Computed values

## SrRuO3 (space group Imma, no. 74)
DFT-LDA results
magnetic moment per atom: 0.24 μ_B/atom
measured: SrRuO3 (perovskite): saturation moment per atom 0.32 μB (approximate, ground state)

## Pd5S2 (space group C2/c, no. 15), (001) slab, 13.4 Å thick
r²SCAN results
average nearest-neighbor distance ⟨d_NN⟩: 2.312 Å
z_max − z_min of the slab's atomic positions: 13.01 Å
shortest interatomic distance d_min: 2.215 Å

## Ti3MoC4 (space group R-3m, no. 166)
HSEsol results
DOS near E_F (about ±0.2 eV): 0.190 states/eV per atom

## InSbS (space group Cm, no. 8), isolated sheet, thickness 1 layer
r²SCAN+D3(BJ) results
electron band mass: 0.70 m_0